Task: estimate the r2SCAN result for HgPo (space group P3121).
Answer: compression modulus 16 GPa

Task: estimate the PET-OMAD-S (machine-learned potential) result for Hf4RhCu (space group P4/mmm).
Answer: compression modulus 128 GPa

Q: What does PBEsol give for In1 Sb1 Sn1 (space group R3m)?
A: The compression modulus is 40 GPa.

Q: What does PET-OMat-S (machine-learned potential) give for Fe2P-type Pt2Ge (space group P-62m)?
A: The compression modulus is 179 GPa.